First-principles data

Within DFT (PBEsol), Zr4TiMg5 [P4/mmm] (+2% biaxial strain in the (001) plane, other dimensions held) is found to have a density of electronic states g(E) within roughly 0.2 eV on either side of the Fermi level of 0.723 states/eV per atom, a strain energy of 7.522 meV/atom and a mean in-plane normal stress in the tension-positive convention of 2.834 GPa.